| formula | space group | method | result |
|---|---|---|---|
| KSrTaO₄ | I4mm, No. 107 | r²SCAN | energy relative to the most stable decomposition products 23 meV per atom |
| ordered In₀.₂₅Al₀.₇₅N | Pm, No. 6 | r²SCAN | energy relative to the most stable decomposition products 70 meV per atom |
| Nb₂In₂C | R-3m, No. 166 | r²SCAN | energy relative to the most stable decomposition products 0 meV per atom; D(EF) 0.42 per eV per atom |
| Cs₃S₅ | P1, No. 1 | r²SCAN+rVV10 | energy relative to the most stable decomposition products 26 meV per atom |
| RbAgCl₂ | R-3m, No. 166 | r²SCAN+rVV10 | energy relative to the most stable decomposition products 154 meV per atom |
| EuPb₂Sb₂ | P-3m1, No. 164 | r²SCAN+rVV10 | energy relative to the most stable decomposition products 24 meV per atom; D(EF) 0.12 per eV per atom |
| K₂Cu₉S₆ | Pmm2, No. 25 | r²SCAN | energy relative to the most stable decomposition products 23 meV per atom; D(EF) 0.21 per eV per atom |
| Ba₃ZrO₅ | P4/mmm, No. 123 | r²SCAN | energy relative to the most stable decomposition products 15 meV per atom |
| Ca₃AlP₃ | Cmce, No. 64 | r²SCAN | energy relative to the most stable decomposition products 23 meV per atom |
| LaThB2C2 | P2/m | r²SCAN | energy relative to the most stable decomposition products 34 meV per atom; D(EF) 0.39 per eV per atom |
| ZnBe₂O₃ | Cc, No. 9 | r²SCAN | energy relative to the most stable decomposition products 62 meV per atom |
| CaB₂C₂ | I4/mcm, No. 140 | r²SCAN+rVV10 | energy relative to the most stable decomposition products -80 meV per atom |
| Sr₂Pd₆Tl | C2/m, No. 12 | r²SCAN | energy relative to the most stable decomposition products 66 meV per atom; D(EF) 0.31 per eV per atom |
| Ca₃Si₄ | C2/c, No. 15 | r²SCAN | energy relative to the most stable decomposition products 23 meV per atom; D(EF) 0.40 per eV per atom |
| KMg₂InCl₆ | P4/mmm, No. 123 | r²SCAN+rVV10 | energy relative to the most stable decomposition products 25 meV per atom |
| BaTm₂NiO₅ | P4/mbm, No. 127 | r²SCAN | energy relative to the most stable decomposition products 14 meV per atom |